## V_O defect in the interface region of HfO$_2$ on GaAs(110), 0.8 Å into the amorphous HfO2 from interface 1, the upper (110) face of GaAs against HfO2, at a site bonded to 1 Ga + 2 Hf
HSE results
remark: one site in one model; a metastable level; the glass itself may hold the carrier; not converged with the cell's size; this method missed its lab check
transition level above valence band of GaAs (0/-1): 1.15 eV
transition level below conduction band of GaAs (0/-1): 0.10 eV
transition level above valence band of amorphous HfO2 (0/-1): 4.63 eV
transition level below conduction band of amorphous HfO2 (0/-1): 0.92 eV
transition level above valence band of GaAs (-1/-2): 1.04 eV
transition level below conduction band of GaAs (-1/-2): 0.21 eV